DFT results

| Formula | System | Method | Remark | Bond length O-Si [Å] | Bond length O-Sn (to the adsorbate) [Å] | Hydrogen-bond length from H to its acceptor (accepted from O) [Å] |
|---|---|---|---|---|---|---|
| amorphous SiO2 with 4.1 OH per nm² | surface O atom (bonded to Si, and to Sn of the adsorbate; accepting an H bond from O; 0.4 Å below the adsorbate-free surface's top heavy atom) beside the adsorbed product of the step O-H* + Sn(NMe2)4 → O-Sn(NMe2)3* + HNMe2, coverage 0.69 per nm² | r2SCAN+rVV10 | one small patch, and a learned potential made the glass; the surface is metastable, as it has a lower form; the product may have lower forms | 1.61 | 2.01 | 1.84 |